Simulation summary

cupric oxide (space group P4_2/mmc), Ga substituting for Cu (Ga_Cu), 1 of 16 replaced; r2SCAN; DOS within ~0.4 eV of E_F: 0.565 states/eV per atom
WMn2Ga (space group P4/mmm); PET-OMat-S (machine-learned potential); bulk modulus: 222 GPa